DFT results

vanadium germanide (V₅Ge) in Cmmm, No. 65, at 15 GPa; r2SCAN; density of electronic states g(E) within roughly 0.2 eV on either side of the Fermi level: 0.776 states/eV per atom
ordered Cu₃In₀.₅Ga₀.₅ in P-6m2, No. 187; PBEsol; density of electronic states g(E) within roughly 0.2 eV on either side of the Fermi level: 0.311 states/eV per atom
cadmium tin telluride (Cd₄SnTe₅) in R-3m, No. 166; PBEsol; density of electronic states g(E) within roughly 0.2 eV on either side of the Fermi level: 0.222 states/eV per atom; VRH shear modulus G: 25.14 GPa; VRH Young's modulus: 65.32 GPa; stiffness matrix element C11: 86.83 GPa; stiffness matrix element C12: 36.32 GPa; stiffness matrix element C13: 39.66 GPa
titanium platinum germanide (TiPtGe) in P-6m2, No. 187; r2SCAN; density of electronic states g(E) within roughly 0.2 eV on either side of the Fermi level: 0.431 states/eV per atom; average Fermi velocity: 3.096 10⁵ m/s; Drude plasma energy ħω_p averaged over directions: 2.803 eV; in-plane Drude plasma frequency: 2.409 eV; intraband plasma energy for polarisation parallel to the c axis: 3.459 eV; orientationally averaged ρλ figure of merit: 22.59 10⁻¹⁶ Ω m²
L12 Ir₃Ti in Pm-3m, No. 221, at 2 GPa; LDA; density of electronic states g(E) within roughly 0.2 eV on either side of the Fermi level: 0.692 states/eV per atom; average Fermi velocity: 4.865 10⁵ m/s
MoSbBi in I4/mmm, No. 139, at 2 GPa; rVV10 (remark: doubtful); density of electronic states g(E) within roughly 0.2 eV on either side of the Fermi level: 0.572 states/eV per atom
Heusler GaMnCo₂ in Fm-3m, No. 225, -2% biaxial strain in the (111) plane; TPSS; density of electronic states g(E) within roughly 0.2 eV on either side of the Fermi level: 0.528 states/eV per atom; average Fermi velocity: 2.008 10⁵ m/s; spin polarisation near the Fermi level: 74.13 %; maximum spin magnetic moment on a single atom: 2.620 μB [experiment: unstrained GaMnCo2 (L21, Fm-3m): ordered moment = 3 μB (for Mn)]
ZrCuGaAl intermetallic in Pmmm, No. 47; MS2; density of electronic states g(E) within roughly 0.2 eV on either side of the Fermi level: 0.361 states/eV per atom; average Fermi velocity: 5.851 10⁵ m/s